Computed values

TiV3 (0 0 1) (Cmcm), 8.4 Å film; r²SCAN; electron work function: 4.55 eV
Ba2TiRuO6 (P4/mmm), neutral O vacancy (VO) (next to 2 Ru), 40-atom cell; HSEsol; total magnetization of the cell: 8 μ_B; largest local spin magnetic moment μ_spin: 1.397 μ_B
TaMoSe4 (Pmma), sheet, 3 layers; vdW-DF2; near-Fermi-level density of states (DOS, window half-width ≈ 0.2 eV): 0.622 states/eV per atom
LaSF (P-6m2), Cl substituting for F, 1 in 18; GGA-PBEsol; substitution energy E_sub: 3.82 eV